Simulation summary

- CdMgBaTe3 (Cmcm): DFT (r2SCAN) ρ 5.53 g/cm^3, E_compound − E_competing phases 81 meV atom⁻¹, cohesive energy per atom 3.11 eV atom⁻¹
- SrO2 (Pa-3): DFT (r2SCAN) ρ 4.17 g/cm^3, E_compound − E_competing phases 110 meV atom⁻¹, cohesive energy per atom 4.48 eV atom⁻¹ [experiment: SrO2 (tetragonal, I4/mmm): density 4.78 g/cm³ (298 K)]
- SnMgRb2Se2S2 (P-421m): r2SCAN+rVV10 ρ 3.97 g/cm^3, E_compound − E_competing phases 27 meV atom⁻¹, cohesive energy per atom 3.51 eV atom⁻¹
- Hg3Cd4O7HCl (P21/c): r2SCAN+rVV10 ρ 8.07 g/cm^3, E_compound − E_competing phases 11 meV atom⁻¹, cohesive energy per atom 2.94 eV atom⁻¹
- Hf23PaScSi7O64 (P-42m): DFT (r2SCAN) ρ 9.07 g/cm^3, E_compound − E_competing phases 78 meV atom⁻¹, cohesive energy per atom 7.46 eV atom⁻¹
- TiZr3Ge5 (P63/mcm): DFT (r2SCAN) ρ 6.99 g/cm^3, E_compound − E_competing phases 161 meV atom⁻¹, cohesive energy per atom 5.17 eV atom⁻¹, electronic DOS g(EF) 0.43 per eV per atom
- TiTaOs2 (Fm-3m): DFT (r2SCAN) ρ 16.54 g/cm^3, E_compound − E_competing phases 33 meV atom⁻¹, cohesive energy per atom 7.79 eV atom⁻¹, electronic DOS g(EF) 0.72 per eV per atom
- Zr6KTe2 (I4/mmm): r2SCAN+rVV10 ρ 6.18 g/cm^3, E_compound − E_competing phases 76 meV atom⁻¹, cohesive energy per atom 5.17 eV atom⁻¹, electronic DOS g(EF) 1.02 per eV per atom
- BiRaO3 (Pm-3m): r2SCAN+rVV10 ρ 9.48 g/cm^3, cohesive energy per atom 4.57 eV atom⁻¹, electronic DOS g(EF) 0.163 per eV per atom
- CuTa3Ge2C (Fd-3m): DFT (r2SCAN) ρ 12.90 g/cm^3, E_compound − E_competing phases 112 meV atom⁻¹, cohesive energy per atom 6.46 eV atom⁻¹, electronic DOS g(EF) 0.52 per eV per atom
- PtPd2Rh4 (R3m): DFT (r2SCAN) ρ 13.62 g/cm^3, E_compound − E_competing phases 20 meV atom⁻¹, cohesive energy per atom 5.09 eV atom⁻¹, electronic DOS g(EF) 1.49 per eV per atom
- Zr2O3I2 (C2/m): DFT (r2SCAN) ρ 5.55 g/cm^3, E_compound − E_competing phases 101 meV atom⁻¹, cohesive energy per atom 5.90 eV atom⁻¹
- Ru4ThSi6 (I-42m): r2SCAN+rVV10 ρ 7.46 g/cm^3, E_compound − E_competing phases 135 meV atom⁻¹, cohesive energy per atom 6.27 eV atom⁻¹
- Sn2GaHf4N2 (P-6m2): DFT (r2SCAN) ρ 11.28 g/cm^3, cohesive energy per atom 5.91 eV atom⁻¹, electronic DOS g(EF) 0.362 per eV per atom
- TiAl2Li2Si3O12 (P21): DFT (r2SCAN) ρ 3.03 g/cm^3, E_compound − E_competing phases 40 meV atom⁻¹, cohesive energy per atom 6.20 eV atom⁻¹
- FeMnNbTi (F-43m): DFT (r2SCAN) ρ 7.75 g/cm^3, cohesive energy per atom 4.83 eV atom⁻¹, electronic DOS g(EF) 0.258 per eV per atom